Simulation summary

crystal & space group & system & theory & remark & result & experimental value \\
\hline
ordered MgS0.4Te0.6 & I-4m2 & sheared by +5.4% between the [110] and [001] axes & r2SCAN+D3(BJ) & - & energy relative to the unstrained cell 5.499 meV/atom; shear stress 1.167 GPa & - \\
SnSe2O6 & P2_1/c & (100)-plane biaxial strain: -1.2% & r2SCAN & - & lowest optical phonon at the zone centre (negative if imaginary) 30.13 cm⁻¹ & - \\
ScNbAl4 intermetallic & F-43m & - & PBEsol & without LO-TO splitting & top optical phonon 525 cm-1 & - \\
silver rhodium tin sulfide AgRhSnS4 & Imma & - & PET-OMAD-S (machine-learned potential) & - & lowest optical phonon at the zone centre (negative if imaginary) 67.92 cm⁻¹; mean lattice thermal conductivity at 300 K 3.654 W/(m K); mean lattice thermal conductivity at 300 K with a single isotope of each element 3.683 W/(m K) & - \\
Mo3Nb intermetallic & Cmcm & with the lattice vectors of Ta3Nb & PBEsol & - & phonon-limited resistivity at 300 K 6.8 μΩ cm & - \\
ordered InTe0.5S2.5 & P1 & - & r2SCAN & doubtful & hole mass (harmonic mean over directions) 3.006 m_e & - \\
potassium zirconium oxide KZrO3 & C2/m & - & MACE-MPA-0 (machine-learned potential) & without LO-TO splitting & top optical phonon 963 cm-1 & - \\
TiVRuC & P-3m1 & - & r2SCAN & - & calculated band gap 0.00 eV & - \\
Ge7C & Amm2 & (001)-plane biaxial strain: +0.8% & LDA & - & volume 19.2 Å³/atom & - \\
molybdenum gallium carbide Mo2GaC & R3m & - & SevenNet-0 (machine-learned potential) & - & energy of formation -0.21 eV/atom & - \\
8H-ZnS & P63mc & +1.6% biaxial strain in the (11-20) plane & evGW@r2SCAN & - & calculated smallest direct gap 3.792 eV & unstrained ZnS (8H, P63mc): band gap 3.83 eV \\
stannic oxide & Pbca & - & r2SCAN & - & static permittivity 10.2 & SnO2 (P42/mnm): static permittivity 9 (ceramic) \\
ZnZr intermetallic & P-3m1 & with the lattice vectors of MgZr & PBEsol & doubtful: a control may not isolate what it is meant to, or may not be quite as described & density of states within about 0.2 eV of the Fermi level 1.087 states/eV per atom; mean Fermi velocity 2.634 10⁵ m/s; Drude plasma energy (mean over directions) 3.977 eV; Drude plasma energy (in the basal plane) 3.949 eV; Drude plasma energy (along c) 4.032 eV; resistivity times mean free path, ρλ (mean over directions) 11.37 10⁻¹⁶ Ω m² & - \\
half-Heusler HfCoBi & F-43m & - & r2SCAN & without LO-TO splitting & top optical phonon 220 cm-1 & - \\
mercury beryllium sulfide HgBe4S5 & I-4m2 & -3% uniaxial deformation along [110], cell otherwise fixed & vdW-DF-cx & - & calculated band gap 2.00 eV & - \\
ordered Ge0.5Si0.5C & P-4m2 & (001)-plane biaxial strain: +2.4% & r2SCAN+D3(BJ) & - & calculated band gap 2.04 eV & - \\
potassium silver iridium chloride K2AgIrCl6 & P-3m1 & - & HSE06 & - & density 3.384 g/cm³; mean distance to the nearest neighbour 2.577 Å; lattice constant a 6.978 Å; lattice constant c 6.878 Å; mean distance from the K site to its 9 nearest neighbours 3.422 Å & - \\
Ti3TeSe & Cmcm & - & rSCAN & doubtful: it includes the strain energy of another functional's geometry & energy of formation -0.84 eV/atom & - \\
tin lead silicide Sn2PbSi & P-6m2 & [0001] axis strained uniaxially by -1% & LDA & - & density of states within about 0.2 eV of the Fermi level 0.191 states/eV per atom & - \\
Lu3InO4F4 & P1 & - & PBEsol & - & shear modulus (Hill average) 52.81 GPa; Young's modulus (Hill average) 140.0 GPa; highest zone-centre vibration of the computed cell 616.5 cm⁻¹; energy of mixing from InOF and LuOF in the P21/c structure 13.98 meV/atom; Poisson's ratio (Hill average) 0.326; longitudinal speed of sound in a polycrystal 4.979 km/s & - \\
indium gallium aluminum telluride InGaAl4Te6 & Cm & - & r2SCAN+D3(BJ) & - & mean electron mass 0.39 m_e & - \\
BaGeO3 & R-3 & +0.5% biaxial strain in the (11-20) plane & PET-MAD-S 1.6 (machine-learned potential) & - & volume 14.2 Å³/atom & - \\
GdSbO4 & P2/c & - & CHGNet 0.3.0 (machine-learned potential) & - & shear modulus (Hill average) 46.92 GPa; Young's modulus (Hill average) 125.3 GPa; Poisson's ratio (Hill average) 0.336; longitudinal speed of sound in a polycrystal 5.237 km/s; transverse speed of sound in a polycrystal 2.606 km/s; elastic Debye temperature 363.5 K & - \\
lutetium sodium gallium sulfide LuNa2GaS4 & I-4 & - & PBEsol & - & volume 25.4 Å³/atom & - \\
CuAgB2S2Se2 & C2 & - & LDA+U & - & calculated smallest direct gap 1.912 eV & - \\
Nb6Mo2WPt3 & Immm & - & PBEsol & - & volume 16.4 Å³/atom & - \\
HgGa7 intermetallic & Fm-3m & - & r2SCAN & - & bulk modulus 58 GPa & - \\
MnPt5 intermetallic & Cmmm & +2% (010) biaxial strain, out-of-plane dimension fixed & PBEsol & doubtful: two programs disagree under PBEsol & energy relative to the unstrained cell 19.54 meV/atom & - \\
aluminium tetraoxycarbide & Cmc2_1 & [010] axis strained uniaxially by +2% & DD-RSH-CAM & - & calculated smallest direct gap 6.824 eV & - \\
ZrAu2In intermetallic & Pmmm & - & r2SCAN & - & density 12.60 g/cm³; mean distance to the nearest neighbour 2.956 Å; lattice constant a 3.118 Å; lattice constant b 3.366 Å; lattice constant c 7.534 Å; mean distance from the Au site to its 12 nearest neighbours 3.060 Å & - \\
Mg4Zn2S4TeSe & Cm & sheared by +1.5% between the [001] and [010] axes & r2SCAN & - & lowest optical phonon at the zone centre (negative if imaginary) 63.21 cm⁻¹ & - \\
yttrium sesquisulfide & R-3c & - & HSE06 & - & calculated band gap 3.44 eV & Y2S3 (monoclinic, P21/m): band gap 2.58 eV \\